DFT results

r²SCAN shifted to the HSE06 gap predicts that Cu2TbGdO2Te2 [#99] has a refractive index at long wavelengths of 2.80, an electronic permittivity of 7.83, a refractive index at 589 nm of 3.08, a birefringence at long wavelengths of 0.033, a birefringence at 589 nm of 0.075 and an onset of direct absorption at 1 per μm of 2.37 eV. DFT (r2SCAN) gives SnGa3Pt4Y2 [#115] a wavelength (dip in reflectance) of 400 nm and a reflectance (dip in reflectance) of 38 %. DFT (r2SCAN) predicts that Y2SbO2 [#139] has a width of hyperbolic range of 1.95 eV and a mean interband ε2 from 800 to 2500 nm of 0.19. r²SCAN+rVV10 gives HoSm2Tl3Te6 [#12] a hole mass (normal to the ab plane) of 0.17 m_e, a hole mass (along b) of 0.26 m_e and a hole mass (along a) of 0.26 m_e. DFT (r2SCAN) predicts that AlPt3Ca2Ge4 [#115] has a colour CIELAB (L*) of 72, a colour CIELAB (a*) of 5, a colour CIELAB (b*) of 9 and a colour CIELAB (C*) of 10. hybrid DFT (HSE06) predicts that Ca2LiBr5 [#63] has a calculated least direct gap of 5.68 eV and a calculated band gap with spin-orbit coupling of 5.62 eV. DFT (r2SCAN) gives Ru3FeLa4As4O4 [#115] an electrons per atom (filled shells, Ru 4d) of 7.5, a band centre from the Fermi level (filled shells, Ru 4d) of -2.41 eV, an electrons per atom (filled shells, As 4s) of 1.6, a band centre from the Fermi level (filled shells, As 4s) of -11.65 eV, an electrons per atom (filled shells, As 4p) of 3.6 and a band centre from the Fermi level (filled shells, As 4p) of -3.84 eV. DFT (r2SCAN) gives La2Ga2Al [P4/mbm] a quadrupole coupling size (Ga) of 28.9 MHz, a highest NQR line (Ga) of 15.5 MHz, a field gradient Vzz (Al) of -0.97 ×10²¹ V/m², a field gradient's asymmetry (Al) of 0.00, a quadrupole coupling size (Al) of 3.44 MHz and a highest NQR line (Al) of 1.03 MHz. DFT (r2SCAN) predicts that Sn7Cl2F12 [#174] has a mean Bader charge (Sn) of 1.61 e, a mean Bader charge (Cl) of -0.75 e and a mean Bader charge (F) of -0.81 e. DFT (r2SCAN) predicts that ErTmO2Se [P21/m] has an electron mass (at 16° from c) of 0.49 m_e, an electron mass (along b) of 0.93 m_e and an electron mass (at 16° from the normal to the bc plane) of 1.2 m_e. r²SCAN+rVV10 predicts that TiAgKBr6 [#163] has an electron mass (in the ab plane) of 3.6 m_e and an electron mass (along c) of 9.2 m_e. DFT (r2SCAN) gives Zn2Pt2ScSr [#164] a wavelength (dip in reflectance) of 460 nm and a reflectance (dip in reflectance) of 44 %. DFT (r2SCAN) predicts that La6Rh2In [C2/m] has a colour CIELAB (L*) of 81, a colour CIELAB (a*) of -1, a colour CIELAB (b*) of 4 and a colour CIELAB (C*) of 4. DFT (r2SCAN) gives SRO (SrRuO3) [#194] an interband ε2 (0.5 eV) of 13, an interband ε2 (0.75 eV) of 11, an interband ε2 (1 eV) of 10, an interband ε2 (1.25 eV) of 7.1, an interband ε2 (1.5 eV) of 8.5 and an interband ε2 (2 eV) of 2.0. DFT (r2SCAN) gives AgCuLaSi2 [#119] a wavelength (dip in reflectance) of 690 nm and a reflectance (dip in reflectance) of 45 %. DFT (r2SCAN) gives MnPd2Au [Fm-3m] a sizes of spin moments (with spin-orbit coupling, Mn) of 4.29 μB. DFT (r2SCAN) gives IrRuSr2O6 [#148] an other spins edge below the valence band top of 0.03 eV and an other spins edge above the conduction band bottom of 0.69 eV. DFT (r2SCAN) predicts that CaAsS3 [P21/c] has an elastic constant (C46) of 2.9 GPa. DFT (r2SCAN) gives RhScY3 [#12] a states at the Fermi level of 1.01 per eV per atom. DFT (r2SCAN) predicts that In2ZnBa2 [#12] (remark: metallic, and in good metals electrons carry most of the heat) has a bulk over shear modulus of 1.85, a longitudinal sound speed of 2.91 km/s, a transverse sound speed of 1.63 km/s, a mean sound speed of 1.81 km/s, a Debye temperature of 167 K and a minimum lattice thermal conductivity of 0.33 W/(m K). DFT (r2SCAN) predicts that Ba2Mg3Si4 [C2/m] has a resistivity times mean free path along worst axis of 107 ×10⁻¹⁶ Ω m². DFT (r2SCAN) gives Zn3Zr4 [#139] a plasma frequency of 3.54 eV, a rms Fermi velocity of 3.55 ×10⁵ m/s, a resistivity times mean free path of 15.7 ×10⁻¹⁶ Ω m², a lowest plasma frequency of 2.63 eV, a highest plasma frequency of 3.92 eV and a resistivity times mean free path along best axis of 12.2 ×10⁻¹⁶ Ω m². hybrid DFT (HSE06) gives SrMn2P2O8 [#148] a calculated band gap of 5.70 eV. DFT (r2SCAN) gives Mg4CaSr [#216] a shear modulus of 19.1 GPa, a Young's modulus of 47.0 GPa, a Poisson ratio of 0.23, a density of 2.08 g/cm³, a hydrostatic bulk modulus of 29.1 GPa and a universal anisotropy index of 0.58.